## Mo4Tl2O13 (space group R3)
r²SCAN+U results
cell volume per atom: 15.3 Å³/atom

## Sc2RuSi (space group Fm-3m), spin-orbit: if heavy
r²SCAN results
phonon-limited resistivity at 300 K along the most conductive direction (r2SCAN, with any spin-orbit correction): 32.50 μΩ cm
ρ_max/ρ_min over directions (r2SCAN, SOC-corrected where applicable): 1.00
r2SCAN Ziman electron-phonon resistivity at 77 K, SOC-corrected where applicable: 6.09 μΩ cm
relative increase in electron-phonon resistivity with temperature at 300 K in r²SCAN (spin-orbit correction included, if any): 0.354 % per K
electron momentum relaxation time at 300 K (Drude model): 9.3 fs
r2SCAN plasma frequency: 4.02 eV

## MnTcN (space group P63mc)
HSE06 results
theoretical smallest direct band-gap energy E_g,dir: 0.53 eV

## Ga2Co4O9 (space group P-3c1), temperature: 300
HSE06 results
BTE-calculated κ_latt in the direction of easiest heat flow at 300 K (DFT-HSE06): 29.05 W/(m K)
isotropic average of κ_l at 300 K in the absence of isotopic disorder (HSE06 Boltzmann transport calculation): 29.01 W/(m K)
fractional four-phonon scattering rate Γ_4/Γ_tot of heat-carrying phonons at 300 K from the HSE06 Boltzmann transport equation (BTE): 2.2 %
HSE06 BTE mean free path Λ_50 at 50% thermal conductivity accumulation at 300 K: 166.2 nm
300 K lattice thermal conductivity (LTC) along a from the Peierls–Boltzmann equation using HSE06: 29.05 W/(m K)
b-axis lattice thermal conductivity at 300 K (HSE06, phonon BTE): 29.05 W/(m K)